Calculated properties

We ran HSE06 hybrid DFT on a neutral missing selenium atom (VSe) (site 2 of 2) in Pb6S2Se3Te in No. 2 (36-atom cell, chemical potentials of the pure elements) (remark: doubtful: it includes the strain energy of another functional's geometry) and found that its formation energy is 2.29 eV.